DFT results

| Crystal | Space group | Case | Method | Result |
|---|---|---|---|---|
| Mo8Ga40Ge | R-3 | - | HSE06 hybrid DFT | calculated occupied-unoccupied gap 0.000 eV |
| Sr5Cu2O8 | I4/mmm | V_{O}× defect, 45-atom host supercell | HSE06 hybrid DFT | calculated occupied-unoccupied gap 1.031 eV; net spin magnetic moment per cell 2 Bohr magnetons; largest on-site spin moment 0.628 Bohr magnetons |
| La2CoAlO6 | R-3 | - | DD-r²SCANH | calculated occupied-unoccupied gap 4.436 eV |
| Pb5SSe2Te2 | C2/m | neutral Te vacancy, 30-atom cell | GW (G0W0@r²SCAN) | calculated occupied-unoccupied gap 0.437 eV |
| ordered InP0.25As0.75 | P2221 | Si_{As} defect (site 3 of 3), 1 of 12 replaced | DFT-LDA | calculated occupied-unoccupied gap 0.000 eV |
| ordered Cd0.5Hg0.5Se | I-42d | Cd_{i}× defect, 32-atom host supercell | DFT (PBEsol) | calculated occupied-unoccupied gap 0.000 eV |
| ordered Sn0.6Ge0.2Si0.2 | Cm | - | HSE06 hybrid DFT | calculated occupied-unoccupied gap 0.055 eV |
| In3Ga5As8 | R3m | neutral As vacancy (site 3 of 8), 48-atom cell | DFT (PBEsol) | calculated occupied-unoccupied gap 0.000 eV |
| CsGdS2 | P63/mmc | Bi_{S} defect, 1 of 16 replaced | HSE06 hybrid DFT | calculated occupied-unoccupied gap 0.000 eV; largest on-site spin moment 6.864 Bohr magnetons |
| BiIn3Sb2Te9 | P1 | V_{Te}× defect (site 3 of 9), 30-atom host supercell | OFR2 | calculated occupied-unoccupied gap 0.000 eV |
| PdSe2 | Pa-3 | - | HSE06 hybrid DFT | calculated occupied-unoccupied gap 0.000 eV |
| Ruddlesden-Popper Sr2TiO4 | I4/mmm | Ru_{Ti} defect, 1 of 5 replaced | r²SCANh | calculated occupied-unoccupied gap 1.556 eV; net spin magnetic moment per cell 2 Bohr magnetons; largest on-site spin moment 1.486 Bohr magnetons |
| GaB2P3 | P3m1 | V_{P}× defect (site 5 of 6), 48-atom host supercell | SCAN+rVV10 | calculated occupied-unoccupied gap 0.000 eV |
| KH2CoPO5 | Pmn21 | neutral P-on-Co antisite, 40-atom cell | r²SCANh | calculated occupied-unoccupied gap 0.688 eV; net spin magnetic moment per cell 8 Bohr magnetons; largest on-site spin moment 2.593 Bohr magnetons |
| stannite Cu2CdSnS4 | I-42m | - | HSE12s | calculated occupied-unoccupied gap 1.308 eV |
| PbSn3Se4 | Cmmm | P_{Se} defect (next to 1 Pb and 5 Sn), 1 of 16 replaced | DFT (PBEsol) | calculated occupied-unoccupied gap 0.000 eV |